{"compound": "ordered SnSe1.5S0.5", "space_group": "#6", "method": "r²SCAN+rVV10", "average on-site IFC (Sn) [N/m]": 156, "average on-site IFC (Se) [N/m]": 110, "average on-site IFC (S) [N/m]": 107}
{"compound": "Cs4USe5", "space_group": "I4", "method": "r²SCAN+rVV10", "average on-site IFC (Cs) [N/m]": 31, "average on-site IFC (U) [N/m]": 290, "average on-site IFC (Se) [N/m]": 76}
{"compound": "orthorhombic CoNdO3", "space_group": "#62", "method": "r²SCAN+U", "average on-site IFC (Nd) [N/m]": 219, "average on-site IFC (Co) [N/m]": 410, "average on-site IFC (O) [N/m]": 205}
{"compound": "AgCuScF6", "space_group": "C2/c", "method": "r2SCAN", "average on-site IFC (Ag) [N/m]": 55, "average on-site IFC (Cu) [N/m]": 226, "average on-site IFC (Sc) [N/m]": 303, "average on-site IFC (F) [N/m]": 105}
{"compound": "CoBiSeO6", "space_group": "#163", "method": "r²SCAN+U", "average on-site IFC (Bi) [N/m]": 138, "average on-site IFC (Co) [N/m]": 522, "average on-site IFC (Se) [N/m]": 601, "average on-site IFC (O) [N/m]": 241}
{"compound": "double perovskite CaSr2TeO6", "method": "r2SCAN", "average on-site IFC (Sr) [N/m]": 106, "average on-site IFC (Ca) [N/m]": 177, "average on-site IFC (Te) [N/m]": 762, "average on-site IFC (O) [N/m]": 198}
{"compound": "Cu2YO4", "space_group": "#88", "method": "r2SCAN", "average on-site IFC (Y) [N/m]": 200, "average on-site IFC (Cu) [N/m]": 318, "average on-site IFC (O) [N/m]": 202}
{"compound": "FeMnB3", "space_group": "#63", "method": "r2SCAN", "average on-site IFC (Mn) [N/m]": 177, "average on-site IFC (Fe) [N/m]": 210, "average on-site IFC (B) [N/m]": 257}
{"compound": "GaPtTa", "space_group": "#216", "method": "r2SCAN", "average on-site IFC (Ta) [N/m]": 265, "average on-site IFC (Pt) [N/m]": 268, "average on-site IFC (Ga) [N/m]": 142}
{"compound": "SrCF", "space_group": "#12", "method": "r2SCAN", "average on-site IFC (Sr) [N/m]": 111, "average on-site IFC (C) [N/m]": 479, "average on-site IFC (F) [N/m]": 67}
{"compound": "SrHfO3", "space_group": "R-3", "method": "r2SCAN", "average on-site IFC (Sr) [N/m]": 128, "average on-site IFC (Hf) [N/m]": 395, "average on-site IFC (O) [N/m]": 187}
{"compound": "MgB", "space_group": "#166", "method": "r²SCAN+rVV10", "average on-site IFC (Mg) [N/m]": 96, "average on-site IFC (B) [N/m]": 241}